{"formula": "monoclinic N1 O2 Sr1 Ta1", "sg": "No. 6", "case": "neutral point defect V_{Ta} (next to 3 N and 3 O), 30-atom cell, from the pure elements", "xc": "r2SCAN", "formation energy [eV]": 8.38}
{"formula": "monoclinic Al1 As1 In3 Sb3", "sg": "No. 5", "case": "neutral point defect Al_{As}, 48-atom cell, from the pure elements", "xc": "r2SCAN+SOC", "remark": "doubtful: it includes the strain energy of another functional's geometry", "formation energy [eV]": 2.18}
{"formula": "MgZrRuRh", "sg": "P4mm", "case": "neutral Zr-on-Rh antisite, 32-atom cell, from the pure elements", "xc": "PBEsol", "formation energy [eV]": 1.85}
{"formula": "monoclinic Ca3 Li4 N6 Si2", "sg": "No. 12", "case": "neutral point defect Si_{Li}, 30-atom cell, from the pure elements", "xc": "MACE-MPA-0 (machine-learned potential)", "formation energy [eV]": 2.83}
{"formula": "tetragonal Pd9 Pt1 Zn2", "sg": "No. 123", "case": "neutral point defect V_{Pd} (site 3 of 4), 48-atom cell, from the pure elements", "xc": "r2SCAN", "formation energy [eV]": 1.14}
{"formula": "orthorhombic Al4 In1 N5", "sg": "No. 44", "case": "neutral point defect V_{Al} (site 1 of 2), 50-atom cell, from the pure elements", "xc": "r2SCAN+D3(BJ)-ATM", "remark": "doubtful: it includes the strain energy of another functional's geometry", "formation energy [eV]": 9.61}
{"formula": "Y3Pd2Si3", "sg": "P21/m", "case": "neutral Pd vacancy, 32-atom cell, from the pure elements", "xc": "LDA", "remark": "doubtful: it includes the strain energy of another functional's geometry", "formation energy [eV]": 2.83}
{"formula": "monoclinic Ge2 Mo2 Ru3 Si3", "sg": "No. 10", "case": "neutral point defect Ge_{Si} (next to 2 Ge, 4 Mo, 4 Ru and 4 Si), 30-atom cell, from the pure elements", "xc": "HSE06", "remark": "doubtful: it includes the strain energy of another functional's geometry", "formation energy [eV]": 0.55}
{"formula": "monoclinic As4 Ga2 In5 P3", "sg": "No. 8", "case": "neutral point defect V_{In} (site 3 of 5), 42-atom cell, from the pure elements", "xc": "LDA", "remark": "doubtful: it includes the strain energy of another functional's geometry", "formation energy [eV]": 4.03}
{"formula": "Cs2CaCd2S4", "sg": "C2/m", "case": "neutral S vacancy (3-fold site), 36-atom cell, from the pure elements", "xc": "r2SCAN+rVV10", "formation energy [eV]": 2.86}
{"formula": "Y3Pt2Ni", "sg": "P21/m", "case": "neutral Y vacancy (next to 2 Ni and 5 Pt), 24-atom cell, from the pure elements", "xc": "r2SCAN+rVV10", "formation energy [eV]": 3.98}
{"formula": "cubic Mg2 Sc1 Zn1", "sg": "No. 216", "case": "neutral point defect V_{Sc}, 32-atom cell, from the pure elements", "xc": "PBEsol", "remark": "doubtful", "formation energy [eV]": -0.19}